First-principles data

Q: What does GGA-PBEsol give for a single Pt adatom at a B step (with a triangular microfacet) of Pt(111)?
A: The distance to the nearest Pt atom (at the step's foot) is 2.56 Å, the Bader charge (at the step's foot) is -0.05 e and the magnitude of its Hirshfeld spin moment (at the step's foot) is 0.00 μB.